Computed values

Formula  Space group  Case  Functional  Theoretical direct band gap [eV]
rhombohedral magnesium zinc oxide Mg4Zn3O7  R-3m  R-3m site ordering, fraction of unlike pairs = 14%  BLYP  1.894